Computed values

Within r2SCAN, an osmium substitutional (Os_C) in diamond (C) (energetically preferred configuration in each charge state) (remark: one charge would lose its carrier to a band) is found to have an acceptor ionization energy (0/1−) of 4.53 eV, a shift per unit pressure of the (0/-1) defect level measured from the valence band edge, ET − EV of 4 meV/GPa and a ∂(E_CBM − ε(0/-1))/∂P of 1 meV/GPa.
Within ωB97X-D3(BJ), gaseous Hf(NMe2)4⁻ (doublet, anion of: tetrakis(dimethylamido)hafnium (TDMAH)) (remark: the ion is at best metastable) is found to have a zero-point vibrational energy (ZPVE) of 8.822 eV.
Within HSE06, interstitial O in rutile SnO2 (P42/mnm) (in its lowest form at each charge) (remark: not checked against measurements) is found to have a (1+/0) level relative to the valence band maximum of 0.91 eV, a shift per unit pressure of the (+1/0) defect level measured from the valence band edge, ET − EV of -17 meV/GPa and a ∂(E_CBM − ε(+1/0))/∂P of 72 meV/GPa.
Within rev-vdW-DF2 on r2SCAN+rVV10 geometries, one H2 molecule in amorphous Si36F8O68 representing fluorosilicate glass (SiOF) with 7 at.% F (lowest-energy site in one cell, centered 3.13 Å from the nearest atom of the pristine glass, shortest contact H–O 2.92 Å) (remark: not checked against measurements; the glass is a bond-switching model) is found to have an incorporation energy relative to the isolated gas species (negative if bound) of -0.13 eV.
Within HSE06 ΔSCF on r2SCAN+rVV10 geometries, a surface Al atom (bonded to 3 N, and to Cl of the adsorbate; 1.7 Å below the adsorbate-free surface's top heavy atom; one of 2 alike) beside intact adsorbed HfCl4 on AlN(0001) with 3/4 ML of F (1 ML = one per top-layer Al atom) (at a coverage of 1.00/nm²) (remark: its lab check passed, but had no case like this; the slab has an unscreened polarization field; the slab's own field lowers the top's lines by roughly 0.55 eV against the substrate's; a bond of the surface opens) is found to have a XPS chemical shift of Al 2p3/2 from the substrate component of 0.33 eV.
Within ωB97M-V//ωB97X-D3(BJ), Cl-atom loss on electron ionization of gaseous YFCl2 (products: YFCl⁺ + Cl + 2 e⁻) (remark: not checked against measurements) is found to have a thermochemical reaction threshold ΔE(0 K) of 11.82 eV.
a pair of neutral Cd and Os atoms in vacuum (lowest electronic state found, relative to the separated-atom limit) was studied in scalar-relativistic r2SCAN (remark: not checked against measurements; lacks spin-orbit coupling, which matters here), where its E_int at R = 1.1 Å equals 174.5 eV, its E_int at R = 1.2 Å equals 113.6 eV, its E_int at R = 1.3 Å equals 74.40 eV, its E_int at R = 1.4 Å equals 49.11 eV, its E_int at R = 1.5 Å equals 32.64 eV and its E_int at R = 1.6 Å equals 21.42 eV.
Within r2SCAN, LiNbO3 (R3c) (LiNbO3-type, uniaxial compression along [10-10], other stress components relaxed) (remark: past the first instability in r2SCAN) is found to have a relative volume change at 18% compressive strain of -10.1 %, a relative volume change at 20% compressive strain of -11.3 %, a relative volume change at 21% compressive strain of -11.9 % and a relative volume change at 22% compressive strain of -12.4 %.